Computed values

With one-shot HSE06 on r2SCAN+rVV10 orbitals and geometries, we obtain for a free-standing (110) film of 2 cation layers cut from polar orthorhombic (Pmn21) HfO2 (indexed on a 3.4 × 5.1 × 3.8 Å cell, bare) (remark: not checked against measurements) a surface energy σ (mean of both faces) of 1.27 J m-2, a relative energy with the bulk monoclinic (P21/c) phase set to zero of 1058.3 meV per cation and a parent bulk phase energy with the monoclinic (P21/c) bulk set to zero of 136.2 meV per cation.
With transition-state theory on r2SCAN+rVV10, we obtain for the reaction MoCl5 → MoCl4* + Cl* at a full inhibitor layer of CF3C2H4SH (bound by CF3C2H4SH + OH* → C3H4SF3* + H2O; 2.7 per nm²), less one molecule per cell, on amorphous Al2O3 with 7.2 OH per 100 Å² of surface (cell footprint 1.11 nm², gas pressure set to 10 Pa) (remark: not checked against measurements; a product has no bond to the surface, and might desorb; from a constrained structure, not a true saddle; one patch of a glass that a learned potential made; other bonds change too; the product can fall back, so it assumes a further step that takes 1 s; the slab has a lower form; with estimated vibrations) a log10(net TOF / s⁻¹) at 250 °C, without competing reactions of -0.4, a log10(net TOF / s⁻¹) at 400 °C, without competing reactions of 1.1 and a log10(net TOF / s⁻¹) at 550 °C, without competing reactions of -0.6.
With RPBE, we obtain for cubic Al (#225) (under equibiaxial tensile strain in the (100) plane, relaxed along the normal) (remark: not checked against measurements) a theoretical strength σth under biaxial loading (first maximum of true stress vs. strain) of 5.94 GPa and an engineering strain at the ideal biaxial strength of 8.7 %.
Calculations on gaseous RhOBr⁺ (cation of: bromooxorhodium) with ωB97M-V//ωB97X-D3(BJ) (remark: a ground state's spin is unsure) yield a lowest-energy spin multiplicity of 4.
Calculations on hexagonal CaHgSn (#186) (after r2SCAN structural relaxation) with r2SCAN with spin–orbit coupling + Boltzmann transport with a constant relaxation time (remark: the same calculation in r2SCAN missed its lab check on Hall coefficients for a constant mean free path; a component's sign depends on the scattering that is assumed; so anisotropic that a polycrystal's value can lie far from the mean) yield an ordinary low-field Hall coefficient RH for B ∥ a at 295 K (negative for electrons) of 12.7 ×10⁻¹⁰ m³/C, a weak-field ordinary Hall constant at 295 K for a c-axis field (positive if hole-like) of -51.3 ×10⁻¹⁰ m³/C and a direction-averaged ordinary low-field Hall coefficient RH at 295 K (negative for electrons) of -8.62 ×10⁻¹⁰ m³/C.
With a collision-limit estimate on ωB97M(2)//PBE0-D3(BJ), we obtain for the gas-phase reaction [CuH]2 → 2 CuH (remark: not checked against measurements) an upper bound on log10(k∞/s⁻¹) at 200 °C of -0.6, an upper bound on log10(k∞/s⁻¹) at 300 °C of 2.1 and an upper bound on log10(k∞/s⁻¹) at 400 °C of 4.1.
With HISS + transition-state theory with r2SCAN prefactors, we obtain for interstitial H in amorphous In-Ga-Zn oxide (In:Ga:Zn = 3:1:1) (168-atom sample no. 2) (remark: a learned potential made the glass; the activation energy is too high, to judge by measurements; the highest saddle's energy is only estimated) an activation energy of the defect's diffusivity at charge +1, 100 to 400 °C of 1.41 eV and a log10 of the pre-exponential factor of the diffusion coefficient in cm²/s, q = +1, from 100 to 400 °C of -0.8.
With RPBE//rev-vdW-DF2, we obtain for decomposition of adsorbed CH3C(C)O to adsorbed CH3CO and adsorbed atomic carbon on the Ni(111) surface an activation barrier relative to the adsorbed reactant of 1.31 eV.
With harmonic transition-state theory on RPBE//rev-vdW-DF2, we obtain for SiClI* ⟶ SiI* + Cl* at the Ni-terminated (100) facet of δ-phase Ni2Si (lattice constants b < a < c) (remark: a bond is so stretched that an adsorbate may be little more than its pieces) a log10 of the backward rate constant in site⁻¹ s⁻¹ at 300 °C and unit coverages of 8.8.
Calculations on wurtzite Zn0.67Mg0.33O with Y on 8.33% of the cation sites and compensating vacancies on 4.17% of the cation sites (stress-free, one quasi-random Zn26Mg16Y4O48 cell, uniform polarization reversal through the layered hexagonal structure) with HSE06 on r2SCAN+rVV10 geometries (remark: includes an atom's hop to another site) yield a theoretical band-gap energy (at the transition state) of 3.16 eV.
With HSE06, we obtain for an interface-adjacent O vacancy for o-Hf0.5Zr0.5O2(100) on a-SiO2 (site bonded to 2 Hf and 1 Zr, 3.0 Å on the orthorhombic Hf0.5Zr0.5O2 side of interface 2) (remark: one site in one model) an integrated spin density in charge state +1 of 1 Bohr magnetons, a d_min(Hf-Zr) across the vacancy, q = +1 of 3.75 Å and a largest atomic Hirshfeld spin population, on Zr, charge state +1 of 0.34 Bohr magnetons.
With HSE06, we obtain for an arsenic vacancy complexed with the hydrogen interstitial in zinc-blende GaAs (charge +1, spin 1/2, about Cs symmetry, nucleus: Ga with 4 As at 2.45 to 2.47 Å, 4.09 Å from the atom with the most spin, mean of 2 alike) (remark: this charge is never the stable one; the isotropic part lacks core polarization) a Fermi contact term for ⁶⁹Ga of 92.9 MHz and an anisotropic part (A∥ − a_iso)/2 of the ⁶⁹Ga hyperfine interaction of 4.60 MHz.